amorphous InGaZnO4 cooled from the melt at 3 K/ps, O atom (neighbours Ga at 1.83 Å (which has 3 O), Zn at 1.92 Å (4 O), In at 2.08 Å (5 O); 2.78 Å from the defect) at an O vacancy (charge +1; the missing O was bonded to 2 Ga and 1 Zn; nearest metals Ga at 1.6 Å, Zn at 1.7 Å, Ga at 2.1 Å, Zn at 3.6 Å and Zn at 3.6 Å); LAK on r2SCAN geometries (remark: not checked against measurements; a learned potential made the glass; this form is never the stable one in HSE06); A_iso(¹⁷O) -34.9 MHz; oxygen-17 principal hyperfine parameter A of smallest magnitude -25.3 MHz; ¹⁷O hyperfine coupling A_yy (intermediate-magnitude principal value) -25.7 MHz; principal ¹⁷O hyperfine coupling constant of largest magnitude -53.6 MHz
amorphous Ga-Zn oxide (Ga:Zn = 1:1), O atom (neighbours Zn at 1.91 Å (which has 2 O), Zn at 2.00 Å (4 O), Zn at 2.03 Å (5 O), Zn at 2.05 Å (4 O); 3.24 Å from the defect) at an O vacancy holding one H (charge 0; as H on metal; the missing O was bonded to 2 Ga and 2 Zn; nearest metals Zn at 1.9 Å, Ga at 2.1 Å, Ga at 2.1 Å, Zn at 2.3 Å and Zn at 3.2 Å); DFT-r2SCAN (remark: not checked against measurements; a learned potential made the glass; this form is never the stable one in HSE06); A_iso(¹⁷O) -37.3 MHz; oxygen-17 principal hyperfine parameter A of smallest magnitude -25.1 MHz; ¹⁷O hyperfine coupling A_yy (intermediate-magnitude principal value) -25.4 MHz; principal ¹⁷O hyperfine coupling constant of largest magnitude -61.3 MHz
amorphous 1:3:6 indium-gallium-zinc oxide, O atom (neighbours Ga at 1.86 Å (which has 3 O), Ga at 1.87 Å (4 O), Zn at 1.95 Å (5 O); 3.17 Å from the defect) at an O vacancy (charge +1; the missing O was bonded to 1 In, 1 Ga and 1 Zn; nearest metals Ga at 2.1 Å, In at 2.1 Å, Zn at 2.5 Å, Zn at 3.2 Å and Ga at 3.4 Å); HSE06 on r2SCAN geometries (remark: not checked against measurements; a learned potential made the glass; this form is never the stable one in HSE06); A_iso(¹⁷O) -56.3 MHz; oxygen-17 principal hyperfine parameter A of smallest magnitude -49.7 MHz; ¹⁷O hyperfine coupling A_yy (intermediate-magnitude principal value) -50.0 MHz; principal ¹⁷O hyperfine coupling constant of largest magnitude -69.1 MHz
amorphous 2:1:1 indium-gallium-zinc oxide, O atom (neighbours Zn at 1.89 Å (which has 3 O), Zn at 2.01 Å (4 O), In at 2.11 Å (5 O), In at 2.27 Å (6 O); 2.7 Å from the defect) at an O vacancy (charge +1; the missing O was bonded to 2 In and 2 Zn; nearest metals Zn at 2.2 Å, In at 2.2 Å, In at 2.3 Å, Zn at 2.5 Å and Zn at 3.5 Å); LAK on r2SCAN geometries (remark: not checked against measurements; a learned potential made the glass; it may ionize in a larger cell; this form is never the stable one in HSE06); A_iso(¹⁷O) -58.1 MHz; oxygen-17 principal hyperfine parameter A of smallest magnitude -51.3 MHz; ¹⁷O hyperfine coupling A_yy (intermediate-magnitude principal value) -51.4 MHz; principal ¹⁷O hyperfine coupling constant of largest magnitude -71.6 MHz
amorphous 1:1:4 indium-gallium-zinc oxide, O atom (neighbours Ga at 1.92 Å (which has 4 O), Zn at 1.98 Å (3 O), In at 2.13 Å (5 O); 2.26 Å from the defect) at an O vacancy holding one H (charge 0; as H on metal; the missing O was bonded to 2 Ga and 2 Zn; nearest metals Zn at 1.4 Å, Ga at 1.9 Å, Ga at 2.3 Å, Zn at 2.6 Å and Zn at 3.0 Å); LAK on r2SCAN geometries (remark: not checked against measurements; a learned potential made the glass; this form is never the stable one in HSE06); A_iso(¹⁷O) -19.0 MHz; oxygen-17 principal hyperfine parameter A of smallest magnitude -7.0 MHz; ¹⁷O hyperfine coupling A_yy (intermediate-magnitude principal value) -7.9 MHz; principal ¹⁷O hyperfine coupling constant of largest magnitude -42.3 MHz
amorphous In-Ga-O with In:Ga = 1:1, O atom (neighbours Ga at 1.83 Å (which has 3 O), In at 2.24 Å (6 O), In at 2.36 Å (7 O), In at 2.59 Å (6 O); 2.9 Å from the defect) at an O vacancy (charge +1; the missing O was bonded to 1 In and 2 Ga; nearest metals Ga at 1.7 Å, Ga at 1.7 Å, In at 2.6 Å, In at 3.6 Å and In at 3.9 Å); LAK on r2SCAN geometries (remark: not checked against measurements; a learned potential made the glass; this form is never the stable one in HSE06); A_iso(¹⁷O) -50.3 MHz; oxygen-17 principal hyperfine parameter A of smallest magnitude -30.5 MHz; ¹⁷O hyperfine coupling A_yy (intermediate-magnitude principal value) -30.7 MHz; principal ¹⁷O hyperfine coupling constant of largest magnitude -89.9 MHz
amorphous In-Ga-Zn oxide (In:Ga:Zn = 4:1:1), O atom (neighbours Ga at 1.82 Å (which has 3 O), In at 2.15 Å (5 O), In at 2.24 Å (6 O), In at 2.37 Å (6 O); 4.18 Å from the defect) at an O vacancy holding one H (charge 0; as H on metal; the missing O was bonded to 3 In and 1 Ga; nearest metals In at 2.1 Å, In at 2.4 Å, Ga at 2.6 Å, In at 3.0 Å and In at 3.0 Å); LAK on r2SCAN geometries (remark: not checked against measurements; a learned potential made the glass; this form is never the stable one in HSE06); A_iso(¹⁷O) -31.6 MHz; oxygen-17 principal hyperfine parameter A of smallest magnitude -20.9 MHz; ¹⁷O hyperfine coupling A_yy (intermediate-magnitude principal value) -21.3 MHz; principal ¹⁷O hyperfine coupling constant of largest magnitude -52.6 MHz
amorphous 1:3:2 indium-gallium-zinc oxide, O atom (neighbours Ga at 1.91 Å (which has 3 O), Ga at 2.00 Å (5 O), Zn at 2.05 Å (4 O), Zn at 2.17 Å (4 O); 3.16 Å from the defect) at an O vacancy (charge +1; the missing O was bonded to 1 In, 1 Ga and 2 Zn; nearest metals Ga at 1.6 Å, Zn at 1.9 Å, Zn at 2.3 Å, In at 2.7 Å and Ga at 3.5 Å); DFT-r2SCAN (remark: not checked against measurements; a learned potential made the glass; this form is never the stable one in HSE06); A_iso(¹⁷O) -42.1 MHz; oxygen-17 principal hyperfine parameter A of smallest magnitude -31.7 MHz; ¹⁷O hyperfine coupling A_yy (intermediate-magnitude principal value) -31.8 MHz; principal ¹⁷O hyperfine coupling constant of largest magnitude -62.8 MHz